{"compound": "B4ScW3 (113)", "space_group": "Amm2", "method": "r²SCAN", "surface energy [J/m2]": 3.1}
{"compound": "thallium(I) phosphate (Tl3PO4)", "space_group": "P63", "method": "a fit to the RPA's screening (on r2SCAN's bands)", "inverse range of the screening [Å⁻¹]": 1.23}
{"compound": "KNb13O33", "space_group": "P1", "method": "r²SCAN", "bulk modulus [GPa]": 160}
{"compound": "Hg2ZnS3", "space_group": "Cmc21", "method": "r²SCAN", "bulk modulus [GPa]": 64}
{"compound": "B23HNb11V (001)", "space_group": "P1", "method": "r²SCAN", "surface energy [J/m2]": 3.0}
{"compound": "Be27PoS26", "space_group": "P3m1", "method": "r²SCAN", "formation energy [eV/atom]": -1.2}
{"compound": "GeRa4Te2", "space_group": "I-42d", "method": "HSE06", "theoretical band gap [eV]": 0.9}
{"compound": "NaSbSe4Zn", "space_group": "I-4", "method": "HSE06", "theoretical band gap [eV]": 2.3}
{"compound": "GeLaPd", "space_group": "I41md", "method": "r²SCAN", "density [g/cm³]": 7.60, "energy above competing phases [meV/atom]": 7, "cohesive energy [eV/atom]": 4.98, "states at Fermi level [per eV per atom]": 0.55}
{"compound": "Ni2O4Sn", "space_group": "Fd-3m", "method": "r2SCAN+U+rVV10", "density [g/cm³]": 6.43, "energy above competing phases [meV/atom]": 74}
{"compound": "N4ThZr2", "space_group": "Cmcm", "method": "HSE06", "theoretical least direct gap [eV]": 0.87, "theoretical band gap with spin-orbit coupling [eV]": 0.44, "density [g/cm³]": 8.32, "energy above competing phases [meV/atom]": -24}
{"compound": "Ni15O32Si8V", "space_group": "Cm", "method": "r2SCAN+U", "largest atomic moment [μB]": 2.20, "magnetisation [T]": 0.00, "lead of parallel spins over the best other order [meV per magnetic atom]": -12}
{"compound": "AuBi16O56Zr15", "space_group": "P1", "method": "r²SCAN", "remark": "the magnetic order is undecided", "largest atomic moment [μB]": 0.25}
{"compound": "FLaO6Rb2Ti2", "space_group": "I4/mmm", "system": "aluminum-on-titanium substitution (Al(Ti))", "method": "r2SCAN, against HSE06's band edges", "defect's donor level, below the conduction-band bottom [eV]": 3.41}
{"compound": "Cl6Mg2Ru", "space_group": "C2/m", "method": "r2SCAN+rVV10", "volume [Å³/atom]": 21}
{"compound": "Ag6O8Te", "space_group": "R-3", "method": "r²SCAN", "largest atomic moment [μB]": 0.34, "magnetisation [T]": 0.00, "lead of parallel spins over the best other order [meV per magnetic atom]": -13}
{"compound": "sodium beryllate (Na2BeO2)", "space_group": "Ibam", "method": "r²SCAN", "formation energy [eV/atom]": -2.1}
{"compound": "BiLaO3", "space_group": "C2/m", "method": "r2SCAN+U", "formation energy [eV/atom]": -2.6}
{"compound": "KGaAs2O7", "space_group": "P-1", "method": "r²SCAN", "net magnetic moment [μB/atom]": 0.0}
{"compound": "O6OsTi2", "space_group": "Pbcn", "method": "r²SCAN", "net magnetic moment [μB/atom]": 0.0}
{"compound": "Co2Fe7 (11-20)", "space_group": "P-3m1", "method": "r²SCAN", "surface energy [J/m2]": 2.6}
{"compound": "emplectite BiCuS2", "method": "r2SCAN+rVV10", "formation energy [eV/atom]": -0.4, "experiment": "formation enthalpy -138.2 kJ/mol, or -0.3581 eV/atom (298 K, EMF)"}
{"compound": "As16Bi31MoS32", "space_group": "Pm", "method": "r2SCAN+rVV10", "largest atomic moment [μB]": 1.96, "magnetisation [T]": 0.00, "lead of parallel spins over the best other order [meV per magnetic atom]": -2}
{"compound": "O12Sc6Te", "space_group": "R-3", "system": "magnesium-on-scandium substitution (Mg(Sc))", "method": "the study of a defect (r2SCAN, against HSE06's band edges, with one trapped carrier's self-interaction removed)", "defect's formation energy in mid-gap, under the growth that favours it [eV]": 0.25}